Simulation summary

When ordered Ga0.375Al0.625N [P1, no. 1] (P1 atomic arrangement with 58% mixed pairs) is calculated with r2SCAN+D3(BJ) (remark: doubtful: it includes the strain energy of another functional's geometry), the energy relative to the Pm ordering with 50% unlike pairs is -5.325 meV/atom.